Calculated properties

formula & space group & case & method & remark & result \\
\hline
hafnium titanium vanadium oxide (HfTiV2O8) & C222, #21 & -0.5% (010) biaxial strain & CHGNet 0.3.0 (machine-learned potential) & - & energy difference ΔE with respect to the unstrained lattice 0.436 meV/atom; average in-plane stress (tensile positive) -1.132 GPa \\
Ge2SiN4 & I-42d, #122 & uniaxial [100] strain of +3%, laterally clamped & MACE-MPA-0+D3(BJ) (machine-learned potential) & - & energy difference ΔE with respect to the unstrained lattice 8.968 meV/atom; axial stress under uniaxial loading (tensile positive) 8.649 GPa \\
L10 VIr & - & +1.5% (001) biaxial strain, out-of-plane dimension fixed & PBEsol & doubtful & energy difference ΔE with respect to the unstrained lattice 11.42 meV/atom \\
ordered GaAs0.8Sb0.2 & Imm2, #44 & +1% (010) biaxial strain & PBEsol & - & energy difference ΔE with respect to the unstrained lattice 1.847 meV/atom; average in-plane stress (tensile positive) 1.348 GPa \\
CuPt7 intermetallic & Fm-3m, #225 & -1% axial strain in the [110] direction & PET-OMAD-S (machine-learned potential) & - & energy difference ΔE with respect to the unstrained lattice 0.953 meV/atom; axial stress under uniaxial loading (tensile positive) -2.211 GPa \\
ordered Mg0.2Zn0.8O & Imm2, #44 & -1.2% axial strain in the [010] direction & r²SCAN & - & energy difference ΔE with respect to the unstrained lattice 0.584 meV/atom; axial stress under uniaxial loading (tensile positive) -1.376 GPa \\
ordered Sn0.2Si0.8C & P3m1, #156 & -3.6% (0001) biaxial strain, out-of-plane dimension fixed & GFN1-xTB (tight binding) & - & energy difference ΔE with respect to the unstrained lattice 54.15 meV/atom; average in-plane stress (tensile positive) -22.37 GPa \\
ZrSnAs2I2 & P2/m, #10 & +3% (100) biaxial strain, out-of-plane dimension fixed & PBE+D3(BJ) & doubtful & energy difference ΔE with respect to the unstrained lattice 8.535 meV/atom \\
bismuth sulfide (BiS2) & C2/m, #12 & +2% (001) biaxial strain & PBE+D3 & - & energy difference ΔE with respect to the unstrained lattice 6.700 meV/atom; average in-plane stress (tensile positive) 2.135 GPa \\
TaNbAsP & Imm2, #44 & -0.8% axial strain in the [010] direction & PET-OMat-S (machine-learned potential) & - & energy difference ΔE with respect to the unstrained lattice 0.654 meV/atom; axial stress under uniaxial loading (tensile positive) -1.560 GPa \\
Ti2SiGeO8 & Imm2, #44 & -3% (001) biaxial strain, out-of-plane dimension fixed & rigid-ion Morse (force field) & - & energy difference ΔE with respect to the unstrained lattice 33.40 meV/atom; average in-plane stress (tensile positive) -20.14 GPa \\
cadmium fluoride (CdF2) & - & 2D form, uniaxial strain of +3.2% parallel to the shortest primitive vector & r²SCAN & - & energy difference ΔE with respect to the unstrained lattice 4.100 meV/atom; uniaxial membrane stress (negative in compression) 1.302 N/m \\
SiO2 & Ima2, #46 & -3.6% (001) biaxial strain & PBEsol & - & energy difference ΔE with respect to the unstrained lattice 15.25 meV/atom; average in-plane stress (tensile positive) -3.275 GPa \\
tetragonal SrSnO3 & I4/mcm, #140 & +2.25% axial strain in the [001] direction & PBEsol & - & energy difference ΔE with respect to the unstrained lattice 4.510 meV/atom; axial stress under uniaxial loading (tensile positive) 4.888 GPa \\
hafnium zirconium nickel silicide (HfZrNi2Si4) & Pm, #6 & -1.5% (001) biaxial strain & PET-OMat-S (machine-learned potential) & - & energy difference ΔE with respect to the unstrained lattice 3.547 meV/atom; average in-plane stress (tensile positive) -2.581 GPa \\
rutile TiO2 & P4_2/mnm, #136 & +2.4% (110) biaxial strain, out-of-plane dimension fixed & PET-OMat-S (machine-learned potential) & - & energy difference ΔE with respect to the unstrained lattice 21.50 meV/atom; average in-plane stress (tensile positive) 12.57 GPa \\
rock-salt InN & - & +1.5% shear deformation between [110] and [001] & LDA & - & energy difference ΔE with respect to the unstrained lattice 1.115 meV/atom; shear stress component 1.938 GPa \\
rock-salt PbTe & Fm-3m & +2.4% biaxial strain in the (111) plane & LDA & - & energy difference ΔE with respect to the unstrained lattice 7.308 meV/atom; average in-plane stress (tensile positive) 1.480 GPa \\
Cd4SeSTe2 & Pm, #6 & -2.4% (001) biaxial strain & PET-OMat-S (machine-learned potential) & - & energy difference ΔE with respect to the unstrained lattice 7.038 meV/atom; average in-plane stress (tensile positive) -1.475 GPa \\
SnSi5C6 & P3m1, #156 & -1% axial strain in the [1-100] direction & MACE-MPA-0 (machine-learned potential) & - & energy difference ΔE with respect to the unstrained lattice 1.252 meV/atom; axial stress under uniaxial loading (tensile positive) -3.493 GPa \\
magnesium mercury zinc oxide (MgHgZn2O4) & P3m1, #156 & +2.25% shear deformation between [0001] and [1-100] & PBE & - & energy difference ΔE with respect to the unstrained lattice 0.420 meV/atom; shear stress component 0.439 GPa \\
K2NiF4-type Sr2ZrO4 & - & +0.5% axial strain in the [110] direction & PBEsol & - & energy difference ΔE with respect to the unstrained lattice 0.164 meV/atom; axial stress under uniaxial loading (tensile positive) 0.768 GPa \\
Zn4S3Se & P3m1 & -1% biaxial strain in the (0001) plane & PET-OMat-S (machine-learned potential) & - & energy difference ΔE with respect to the unstrained lattice 1.882 meV/atom; average in-plane stress (tensile positive) -1.441 GPa \\
ordered Mg0.5Zn0.5O & Cm, #8 & +3% axial strain in the [001] direction & PW91 & doubtful: it includes the strain energy of another functional's geometry & energy difference ΔE with respect to the unstrained lattice 3.874 meV/atom \\
strontium tin arsenide (SrSn2As2) & R-3m, #166 & +0.8% (0001) biaxial strain & MACE-MPA-0 (machine-learned potential) & - & energy difference ΔE with respect to the unstrained lattice 0.745 meV/atom; average in-plane stress (tensile positive) 0.527 GPa \\
ordered In0.5Ga0.5Sb & P3m1, #156 & uniaxial [0001] strain of -4.5%, laterally clamped & PBEsol & - & energy difference ΔE with respect to the unstrained lattice 20.63 meV/atom; axial stress under uniaxial loading (tensile positive) -4.735 GPa \\
GeSi2O6 & C2, #5 & +4.5% shear deformation between [010] and [100] & r²SCAN & doubtful: it includes the strain energy of another functional's geometry & energy difference ΔE with respect to the unstrained lattice 2.455 meV/atom \\
Mg2SiGeO6 & Cm, #8 & +3.38% shear deformation between [010] and [100] & PET-MAD-S 1.6 (machine-learned potential) & - & energy difference ΔE with respect to the unstrained lattice 0.483 meV/atom; shear stress component 0.500 GPa \\
In5PAs2Sb2 & Cm, #8 & -2.4% (010) biaxial strain & PBEsol & - & energy difference ΔE with respect to the unstrained lattice 10.68 meV/atom; average in-plane stress (tensile positive) -2.382 GPa \\
ordered PbS0.75Se0.25 & R-3m, #166 & -4.5% (0001) biaxial strain & PBEsol & - & energy difference ΔE with respect to the unstrained lattice 27.99 meV/atom; average in-plane stress (tensile positive) -3.799 GPa \\
Sn5SiGe6 & P3m1, #156 & -3% (11-20) biaxial strain, out-of-plane dimension fixed & PBEsol & doubtful & energy difference ΔE with respect to the unstrained lattice 22.40 meV/atom \\
zirconium molybdenum nitride (ZrMoN2) & C2/m, #12 & +0.8% (001) biaxial strain & PBEsol & - & energy difference ΔE with respect to the unstrained lattice 1.592 meV/atom; average in-plane stress (tensile positive) 3.247 GPa \\